DFT results

We ran DFT-r2SCAN on Cu3FeSe2S2 (Cmm2) (1 + 1 superlattice) and found that its μ_orb of the most magnetic element is 0.051 μ_B, its isotropic Poisson ratio (VRH) is 0.277, its v_L (polycrystal) is 3.703 km s⁻¹, its aggregate shear-wave velocity V_S is 2.058 km s⁻¹ and its θ_D from the mean sound velocity is 251.5 K. When MnLi2Br2Cl2 (Cmmm) (periodic 1/1 multilayer) is calculated with DFT-PBEsol, the μ_orb of the most magnetic element is 0.001 μ_B, the isotropic Poisson ratio (VRH) is 0.243, the v_L (polycrystal) is 3.614 km s⁻¹, the aggregate shear-wave velocity V_S is 2.105 km s⁻¹ and the θ_D from the mean sound velocity is 251.6 K. We ran DFT-r2SCAN on intermetallic Ta4MoWFe2 (P4/mmm) (periodic 1/1 multilayer) (remark: doubtful) and found that its μ_orb of the most magnetic element is 0.087 μ_B. We ran DFT-r2SCAN on the chromium arsenide Cr2As (Fm-3m) (remark: not the ground state; doubtful) and found that its μ_orb of the most magnetic element is -0.008 μ_B. When TaFe4Zn (F-43m) is calculated with DFT-r2SCAN (remark: doubtful), the μ_orb of the most magnetic element is 0.054 μ_B.